First-principles data

Within rev-vdW-DF2, the loss of one H atom from adsorbed SiH3N(CH3)2 to the Mo(110) surface, leaving SiH2N(CH3)2* and H* (remark: not checked against measurements) is found to have a reaction energy (each species adsorbed separately) of -0.31 eV. Within r²SCAN+rVV10//rev-vdW-DF2, the reaction cyclo[C(CH2CH3)CH2CH2CH2CH2]* → cyclo[C(CH2CH3)CH2CH2CH2CH]* + H* on Ru(10-11) (remark: not checked against measurements) is found to have a reaction energy (each species adsorbed separately) of -0.86 eV. Within RPBE//rev-vdW-DF2, the dissociation of adsorbed CH3N(CH3)CH2C(CH3)O into adsorbed CH3CCH2N(CH3)CH3 and O on the Al/Ni-terminated NiAl(110) surface (remark: not checked against measurements) is found to have a reaction energy (each species adsorbed separately) of -0.17 eV. Within optB88-vdW//rev-vdW-DF2, the reaction H2* + Cl* → HCl* + H* on Al-terminated γ-TiAl(110) (remark: not checked against measurements) is found to have a reaction energy (each species adsorbed separately) of 0.64 eV. the reaction MoO2Cl2* + SiH3* → MoO2Cl* + SiH3Cl* on Si-terminated hexagonal MoSi2(10-11) was studied in rev-vdW-DF2 (remark: this method puts whole depositions too far uphill), where its reaction energy (each species adsorbed separately) equals 0.52 eV. Within RPBE//r²SCAN+rVV10, the reaction O-H* + O-Ru(EtCp)* → (O)2Ru* + EtCpH (later ligand exchange; following O-H* + Ru(EtCp)(dmpd) → O-Ru(EtCp)* + Hdmpd; the grafted Ru is bonded to one O and one OH of the surface; dmpd = 2,4-dimethylpentadienyl) on amorphous SiO2 with 4.1 OH per nm² (1.45 nm² cell) (remark: not checked against measurements; one patch of a glass that a learned potential made) is found to have a reaction energy (to the separated products, at the best site found) of 3.20 eV. the reaction Rh(CH2CHCHCH2)(Cp)* + O* → Rh(cyclo[CCHCHCHCH])(CH2CHCHCH2)* + OH* on Rh(111) was studied in RPBE//rev-vdW-DF2 (remark: this method puts whole depositions too far uphill), where its reaction energy (each species adsorbed separately) equals -0.30 eV. Within HSE06-D3(BJ)//r²SCAN+rVV10, the etch step (*Si)2(*SiCl)Si• + IF5(g) → (*Si)2(*SiCl)SiF + IF4(g) (the dangling bond taking F from IF5) on Si(100) 2×1 with both atoms of every dimer bearing one Cl (1.18 nm^2 surface supercell) (remark: not checked against measurements; its electronic state is in doubt) is found to have a reaction energy (from the separated reactants to the adsorbed products, before desorption) of -2.07 eV and a desorption energy of the gaseous product of 0.35 eV. Within RPBE//r²SCAN+rVV10, the reaction Ru(EtCp)2 → Ru(EtCp)* + EtCp* (Ru(EtCp)2 = bis(ethylcyclopentadienyl)ruthenium) on bare TiN(100) slab (simulation cell cross-section 1.16 nm²) (remark: not checked against measurements) is found to have a reaction energy (from the separated reactants to the adsorbed products) of 0.82 eV. The etch step (*F)2(*O)3AlF → the surface without it + AlF3(g) (AlF3 leaving; once the site has reacted with 3 HF) on bare α-Al2O3(0001) (1.37 nm² cell) was studied in rev-vdW-DF2//r²SCAN+rVV10 (remark: not checked against measurements; it's only for a move to another site; other bonds change too), where its reaction energy (to the adsorbed products, before desorption) equals 1.19 eV. breakdown of Al(C2H5)2I already adsorbed on Al-terminated θ-CuAl2(001) into co-products Al(C2H5)I* and C2H5* was studied in r²SCAN+rVV10//rev-vdW-DF2 (remark: this method puts whole depositions too far uphill), where its reaction energy (each species adsorbed separately) equals -0.07 eV. The reaction [C5H7O2]* + MoCl5 → Cl* + [C5H7O2]MoCl4* at a full inhibitor layer of acetylacetone (enol) (bound by Hacac + OH* → C5H7O2* + H2O; 2.8 per nm²) on OH-terminated wz-CoO(0001), 5.7 bridge-bonded OH per nm², a model for cobalt's native oxide (simulation cell cross-section 1.40 nm²) was studied in HSE06-D3(BJ)//r²SCAN+rVV10 (remark: not checked against measurements), where its reaction energy (from the separated reactants to the adsorbed products) equals -1.55 eV. cyclo[CH2CHCHCH2CHCHCHCH]_ads → cyclo[CH2CHCHCHCHCHCHCH]_ads + H_ads at the copper (111) surface was studied in optB88-vdW//rev-vdW-DF2 (remark: not checked against measurements), where its reaction energy (each species adsorbed separately) equals -0.12 eV.